Computed values

titanium tungsten telluride TiWTe4 in P-6m2 by rev-vdW-DF2 -> cell volume per atom 26.4 Å3/atom